Simulation summary

formula; functional; remark; harmonic-oscillator adsorption free energy at 10 Pa, 200 °C [eV]; harmonic-oscillator adsorption free energy at 10 Pa, 300 °C [eV]; harmonic-oscillator adsorption free energy at 10 Pa, 400 °C [eV]
CF4 adsorbed on Mo(110); optB88-vdW//rev-vdW-DF2; the same calculation in rev-vdW-DF2 missed its lab check on binding energies; 0.85; 1.05; 1.25